First-principles data

α-Rb2Te(010) slab, 5.5 Å film by r²SCAN → ionisation energy 2.58 eV; vs experiment: Rb2Te (phase not stated): ionisation energy 3.7 eV (photoemission threshold)
Ag2SiAs2(110) slab (I-42d), 7.2 Å film by r²SCAN → ionisation energy 5.13 eV
Tl2CaBr4(100) slab (C2/m), 6.1 Å film by HISS → ionisation energy 7.18 eV
Al2Ga3P4Sb(010) slab (Imm2), 7.9 Å film by GGA-PBEsol → ionisation energy 4.74 eV